Computed values

Al(N(CH3)2)F2 adsorbed at the Al/Ru-terminated (110) face of RuAl by rev-vdW-DF2 -> minimum bond length from adsorbed-species aluminum to surface ruthenium 2.55 Å, minimum Al-Al bond length between adsorbate and surface 2.76 Å, minimum bond length from adsorbed-species nitrogen to surface ruthenium 2.22 Å, minimum bond length from adsorbed-species fluorine to surface aluminum 1.98 Å, intra-adsorbate Al–N bond length 1.91 Å, intra-adsorbate C–N bond length 1.48 Å